Calculated properties

[DFT-PBEsol] Al5As3Sb2 (R3m, rhombohedral): atomic volume = 25.3 Å³ per atom
[PET-OMat-S (machine-learned potential)] SnSi3 (P3m1), -2% uniaxial strain along [0001]: atomic volume = 23.6 Å³ per atom
[BLYP+D3] Li2ClBr (P-4m2): atomic volume = 21.8 Å³ per atom
[PET-OMAD-S (machine-learned potential)] SrPd2SiP (I4mm, tetragonal): atomic volume = 17.5 Å³ per atom